r2SCAN gives a (100) slab of HfIr$_{2}$In (space group I4/mmm) (6.4 Å thick layer) an E$_{vac}$ − E$_{F}$ of 4.31 eV. LDA predicts that the (110) surface of WIr2Ga (space group P4/mmm) (8.0 Å film) has an E$_{vac}$ − E$_{F}$ of 4.83 eV. HISS gives a (001) slab of ZrAg$_{4}$ (space group Immm) (7.3 Å thick layer) an E$_{vac}$ − E$_{F}$ of 3.23 eV. vdW-DF3-opt2 predicts that a (100) slab of MgBi$_{2}$ (space group C2/m) (10.2 Å thick layer) has an E$_{vac}$ − E$_{F}$ of 4.42 eV. PBEsol predicts that a (010) slab of CaAgGe$_{2}$ (space group P2$_{1}$/m) (8.5 Å thick layer) has an E$_{vac}$ − E$_{F}$ of 4.07 eV. PBEsol predicts that a (100) slab of Ti$_{5}$Zn$_{2}$Al (space group I4/mmm) (7.9 Å thick layer) has an E$_{vac}$ − E$_{F}$ of 3.97 eV. HSE06 predicts that the (110) surface of YSc4 (space group I4/mmm) (9.3 Å film) has an E$_{vac}$ − E$_{F}$ of 2.74 eV. r2SCAN gives a substitutional chlorine impurity at the selenium site (Cl$_{\mathrm{Se}}$) (site 7 of 7) in a sheet of ordered SnS$_{0.25}$Se$_{1.75}$ (1/21 substitution) (remark: doubtful) an E$_{vac}$ − E$_{F}$ of 5.09 eV. r2SCAN+D3(BJ)-ATM gives a (11$\bar{2}$0) slab of ordered Hf$_{0.5}$Zr$_{0.5}$Cu$_{3}$ (space group R$\bar{3}$) (11.1 Å thick layer) an E$_{vac}$ − E$_{F}$ of 4.76 eV. WC gives the (100) surface of CaPd4Bi2 (space group P42/mnm) (4.0 Å film) an E$_{vac}$ − E$_{F}$ of 4.22 eV. PBEsol+SOC gives the (10-10) surface of Fe3As (space group P63/mmc) (4.3 Å film) an E$_{vac}$ − E$_{F}$ of 4.61 eV. rev-vdW-DF2 predicts that the (11-20) surface of B2PSb (space group R3m) (5.2 Å film) (remark: doubtful) has an E$_{vac}$ − E$_{F}$ of 5.48 eV. LDA predicts that a (110) slab of MgSc$_{3}$Ni$_{2}$ (space group P4/mmm) (4.4 Å thick layer) has an E$_{vac}$ − E$_{F}$ of 3.36 eV. HSE06 predicts that a (11$\bar{2}$0) slab of Bi$_{2}$SbTe (space group R$\bar{3}$m) (11.5 Å thick layer) (remark: doubtful) has an E$_{vac}$ − E$_{F}$ of 4.27 eV. PBEsol predicts that a (100) film of TiSiSb (about 9 Å thick (on the ordered crystal's own axes), with V for the outermost Ti) has an E$_{vac}$ − E$_{F}$ of 4.57 eV. r2SCAN+rVV10+SOC predicts that a (110) slab of ordered Hf$_{0.75}$Zr$_{0.25}$C (space group P4/mmm) (4.6 Å thick layer) (remark: doubtful) has an E$_{vac}$ − E$_{F}$ of 3.04 eV. PBEsol predicts that a (101) slab of NbCu$_{2}$ (space group I4/mmm) (10.5 Å thick layer) has an E$_{vac}$ − E$_{F}$ of 4.52 eV. HSEsol predicts that a (110) slab of CsCl-type ThSe (5.1 Å thick layer) has an E$_{vac}$ − E$_{F}$ of 2.47 eV. HSE12s gives a (0001) film of TiGe2 (about 11 Å thick, with Ta for the outermost Ti) an E$_{vac}$ − E$_{F}$ of 4.26 eV. MS-B86bl gives a (110)-oriented film of BaGa$_{2}$Al$_{4}$ (~9 Å thick, indexed on the ordered crystal's axes) an E$_{vac}$ − E$_{F}$ of 3.82 eV. r2SCAN predicts that a (110)-oriented film of Ti$_{3}$Sn (approx. thickness 10 Å, Si instead of the outermost Sn) (remark: doubtful) has an E$_{vac}$ − E$_{F}$ of 4.48 eV. HSE06 gives a (100) slab of RuRh$_{3}$ (space group I4/mmm) (3.8 Å thick layer) an E$_{vac}$ − E$_{F}$ of 4.82 eV. PBEsol predicts that a (001) slab of Ti$_{3}$Rh (space group Cmcm) (4.4 Å thick layer) has an E$_{vac}$ − E$_{F}$ of 4.10 eV. PBEsol gives the (101) surface of Ta2VMo3 (space group P4/mmm) (9.0 Å film) an E$_{vac}$ − E$_{F}$ of 3.86 eV.